Formula & Case & Method & Remark & Gibbs free energy of activation ΔG‡ at 80 °C for the greatest climb from the reactants or any previously reached minimum [kJ/mol] & log10 of the pseudo-first-order Eyring rate constant per bond in s⁻¹ at 80 °C in pure water & Gibbs free energy of activation ΔG‡ at 160 °C for the greatest climb from the reactants or any previously reached minimum [kJ/mol] & log10 of the pseudo-first-order Eyring rate constant per bond in s⁻¹ at 160 °C in pure water \\
\hline
aqueous cleavage of the Si-H bond of SiH(NH2)2-H (a cluster model of hydrogen-rich nitride or polysilazane) by water & pure water, 3 explicit water molecules added, via the associative pathway & ωB97M-V/SMD//B3LYP-D4 & this method missed its lab check; the change with temperature is unreliable; another path, with a much lower barrier, may be taken instead & 79.6 & 1.1 & 91.9 & 1.9 \\